Computed values

delafossite CuInO2 (space group R-3m), +0.75% biaxial strain in the (11-20) plane
functional: DFT-PBEsol
lowest zone-centre optic mode frequency (negative when imaginary): 125.1 cm⁻¹

Ta1 Ti1 (space group #65), -0.8% [100] uniaxial strain
functional: DFT-r2SCAN
DOS at EF: 1.666 states/eV per atom
average electron speed at the Fermi level: 3.704 10⁵ m/s
strain energy: 0.270 meV per atom
uniaxial normal stress (compression negative): -0.636 GPa

Ba1 O6 Sr1 Ti2 (space group #44)
functional: DFT-PBEsol
remark: doubtful
mh* (harmonic average over directions): 1.284 m_0

Br1 Li1, atomically thin sheet, under an in-plane biaxial strain of +0.8%
functional: PBE+D4
conduction band minimum below the vacuum level: 1.93 eV

La1 O8 Ta2 Y1 (space group #5), -1.6% (100) biaxial strain
functional: SevenNet-l3i5 (machine-learned potential)
average volume per atom: 13.1 Å³ per atom

Cr3 O12 W1 (space group #6), +1.2% (001) biaxial strain
functional: rev-vdW-DF2
strain energy: 0.893 meV per atom
half-trace of the in-plane stress tensor (compression negative): 1.150 GPa

Ge2 Pd2 Ru3 Si3 (space group #65), at p = 4.5 GPa
functional: DFT-PBEsol
mean density of states in a window of roughly ±0.2 eV centred on EF: 0.302 states/eV per atom

RuCu (space group Pm-3m)
functional: DFT-PBE
mean density of states in a window of roughly ±0.2 eV centred on EF: 1.190 states/eV per atom
average electron speed at the Fermi level: 3.914 10⁵ m/s

hexagonal La₂O₃, +1% (0001) biaxial strain
functional: PW91
strain energy: 2.399 meV per atom
half-trace of the in-plane stress tensor (compression negative): 2.267 GPa

Bi1 Cu1 O4 Sm1 (space group #107)
functional: DFT-r2SCAN
net magnetization: 0.69 Bohr magnetons per atom

ordered Cd₀.₅Hg₀.₅S (space group #156), P3m1-ordered, unlike-pair fraction 50%
functional: Stillinger-Weber (force field)
average volume per atom: 25.0 Å³ per atom

LuGaO3 (space group P3m1)
functional: DFT-PBEsol
remark: doubtful
computed VBM–CBM gap: 1.44 eV